{"formula": "substitutional Na on the Zr site in amorphous ZrB2", "case": "unweighted average over sites", "xc": "PBEsol on r2SCAN geometries", "remark": "not checked against measurements; a learned potential made the glass; sites were chosen for an easy hop of the host's atom", "vacancy binding energy, E_b, with a neighbouring Zr vacancy (positive if attractive) [eV]": 0.17, "E_m into a neighbouring V_Zr [eV]": 0.48, "activation energy of the vacancy hop relative to that of Zr itself (difference in barriers minus vacancy binding) [eV]": -1.31}